DFT results

## ScOBr [Pmmn]
r2SCAN with independent particles and HSE06's gap, at 589 nm results
optical birefringence at λ = 589 nm (provided ħω is below the direct bandgap): 0.185
refractive index at 589 nm (for photon energies below the direct gap): 1.95

## Rb7NaZn2O6 [P-1]
r2SCAN+rVV10 with independent particles and HSE06's gap, at 589 nm results
optical birefringence at λ = 589 nm (provided ħω is below the direct bandgap): 0.069
refractive index at 589 nm (for photon energies below the direct gap): 1.80

## Ra3B2Se6 [R-3c]
r2SCAN+rVV10 with independent particles and HSE06's gap, at 589 nm results
optical birefringence at λ = 589 nm (provided ħω is below the direct bandgap): 0.402
refractive index at 589 nm (for photon energies below the direct gap): 2.30

## TiTa2O7 [Cm]
r2SCAN with independent particles and HSE06's gap, at 589 nm results
optical birefringence at λ = 589 nm (provided ħω is below the direct bandgap): 0.056
refractive index at 589 nm (for photon energies below the direct gap): 2.17

## Rb2HgCl4 [P4/mmm]
r2SCAN+rVV10 with independent particles and HSE06's gap, at 589 nm results
optical birefringence at λ = 589 nm (provided ħω is below the direct bandgap): 0.177
refractive index at 589 nm (for photon energies below the direct gap): 1.72

## AlWO4 [C2/m]
r2SCAN+rVV10 with independent particles and HSE06's gap, at 589 nm results
optical birefringence at λ = 589 nm (provided ħω is below the direct bandgap): 0.519
refractive index at 589 nm (for photon energies below the direct gap): 2.43

## K3NbSe4 [Pnma]
r2SCAN+rVV10 with independent particles and HSE06's gap, at 589 nm results
optical birefringence at λ = 589 nm (provided ħω is below the direct bandgap): 0.070
refractive index at 589 nm (for photon energies below the direct gap): 2.43

## double perovskite LiSr2ReO6 [I4/m]
r2SCAN with independent particles and HSE06's gap, at 589 nm results
optical birefringence at λ = 589 nm (provided ħω is below the direct bandgap): 0.006
refractive index at 589 nm (for photon energies below the direct gap): 2.34

## orthorhombic perovskite CaTiO3
r2SCAN with independent particles and HSE06's gap, at 589 nm results
optical birefringence at λ = 589 nm (provided ħω is below the direct bandgap): 0.006
refractive index at 589 nm (for photon energies below the direct gap): 2.32

## InSnF3 [P21/c]
r2SCAN with independent particles and HSE06's gap, at 589 nm results
optical birefringence at λ = 589 nm (provided ħω is below the direct bandgap): 0.412
refractive index at 589 nm (for photon energies below the direct gap): 2.18

## ordered Ta0.5Nb0.5Cl4 [C2]
r2SCAN+rVV10 with independent particles and HSE06's gap, at 589 nm results
optical birefringence at λ = 589 nm (provided ħω is below the direct bandgap): 0.481
refractive index at 589 nm (for photon energies below the direct gap): 2.34

## Ca3MgTiN4 [P-1]
r2SCAN with independent particles and HSE06's gap, at 589 nm results
optical birefringence at λ = 589 nm (provided ħω is below the direct bandgap): 0.092
refractive index at 589 nm (for photon energies below the direct gap): 2.50

## KY(TeO3)2 [Pnma]
r2SCAN with independent particles and HSE06's gap, at 589 nm results
optical birefringence at λ = 589 nm (provided ħω is below the direct bandgap): 0.109
refractive index at 589 nm (for photon energies below the direct gap): 1.90

## K2S [Fm-3m]
r2SCAN+rVV10 with independent particles and HSE06's gap, at 589 nm results
optical birefringence at λ = 589 nm (provided ħω is below the direct bandgap): 0.000
refractive index at 589 nm (for photon energies below the direct gap): 1.82

## Sb2SiS4F4 [C2]
r2SCAN+rVV10 with independent particles and HSE06's gap, at 589 nm results
optical birefringence at λ = 589 nm (provided ħω is below the direct bandgap): 0.857
refractive index at 589 nm (for photon energies below the direct gap): 2.60

## Hg6(PF6)Te4F3 [I4/m]
r2SCAN with independent particles and HSE06's gap, at 589 nm results
optical birefringence at λ = 589 nm (provided ħω is below the direct bandgap): 0.077
refractive index at 589 nm (for photon energies below the direct gap): 2.43

## fluorite CdF2
r2SCAN+rVV10 with independent particles and HSE06's gap, at 589 nm results
optical birefringence at λ = 589 nm (provided ħω is below the direct bandgap): 0.000
refractive index at 589 nm (for photon energies below the direct gap): 1.60

## AgTiO(AsO4) [P21/c]
r2SCAN with independent particles and HSE06's gap, at 589 nm results
optical birefringence at λ = 589 nm (provided ħω is below the direct bandgap): 0.192
refractive index at 589 nm (for photon energies below the direct gap): 2.10

## GaAl2AsS3 [Pmm2]
r2SCAN+rVV10 with independent particles and HSE06's gap, at 589 nm results
optical birefringence at λ = 589 nm (provided ħω is below the direct bandgap): 0.031
refractive index at 589 nm (for photon energies below the direct gap): 2.50

## B4P4N4Se3 [P3]
r2SCAN with independent particles and HSE06's gap, at 589 nm results
optical birefringence at λ = 589 nm (provided ħω is below the direct bandgap): 0.037
refractive index at 589 nm (for photon energies below the direct gap): 1.95

## BaGe2S5 [Fd-3m]
r2SCAN+rVV10 with independent particles and HSE06's gap, at 589 nm results
optical birefringence at λ = 589 nm (provided ħω is below the direct bandgap): 0.000

## ScSCl [Pmmn]
r2SCAN with independent particles and HSE06's gap, at 589 nm results
optical birefringence at λ = 589 nm (provided ħω is below the direct bandgap): 0.317
refractive index at 589 nm (for photon energies below the direct gap): 2.31

## Li3TaSe4 [P-43m]
r2SCAN+rVV10 with independent particles and HSE06's gap, at 589 nm results
optical birefringence at λ = 589 nm (provided ħω is below the direct bandgap): 0.000
refractive index at 589 nm (for photon energies below the direct gap): 2.14

## K3In5Se8 [P422]
r2SCAN+rVV10 with independent particles and HSE06's gap, at 589 nm results
optical birefringence at λ = 589 nm (provided ħω is below the direct bandgap): 0.188
refractive index at 589 nm (for photon energies below the direct gap): 2.79

## ScSBr [Pmmn]
r2SCAN with independent particles and HSE06's gap, at 589 nm results
optical birefringence at λ = 589 nm (provided ħω is below the direct bandgap): 0.218
refractive index at 589 nm (for photon energies below the direct gap): 2.35

## AgNbMoO6 [P-1]
r2SCAN with independent particles and HSE06's gap, at 589 nm results
optical birefringence at λ = 589 nm (provided ħω is below the direct bandgap): 0.372
refractive index at 589 nm (for photon energies below the direct gap): 2.41

## NbS2Cl2 [C2/m]
r2SCAN+rVV10 with independent particles and HSE06's gap, at 589 nm results
optical birefringence at λ = 589 nm (provided ħω is below the direct bandgap): 0.331
refractive index at 589 nm (for photon energies below the direct gap): 2.58

## SbOCl [P21/c]
r2SCAN with independent particles and HSE06's gap, at 589 nm results
optical birefringence at λ = 589 nm (provided ħω is below the direct bandgap): 0.081
refractive index at 589 nm (for photon energies below the direct gap): 2.09

## Na4TiS4 [Pnma]
r2SCAN+rVV10 with independent particles and HSE06's gap, at 589 nm results
optical birefringence at λ = 589 nm (provided ħω is below the direct bandgap): 0.048
refractive index at 589 nm (for photon energies below the direct gap): 2.17

## 4H-CdBr2
r2SCAN+rVV10 with independent particles and HSE06's gap, at 589 nm results
optical birefringence at λ = 589 nm (provided ħω is below the direct bandgap): 0.031
refractive index at 589 nm (for photon energies below the direct gap): 2.05

## CuGaCl4 [P-42c]
r2SCAN+rVV10 with independent particles and HSE06's gap, at 589 nm results
optical birefringence at λ = 589 nm (provided ħω is below the direct bandgap): 0.028
refractive index at 589 nm (for photon energies below the direct gap): 1.84

## TiNbSbO6 [P21/c]
r2SCAN with independent particles and HSE06's gap, at 589 nm results
optical birefringence at λ = 589 nm (provided ħω is below the direct bandgap): 0.129
refractive index at 589 nm (for photon energies below the direct gap): 2.46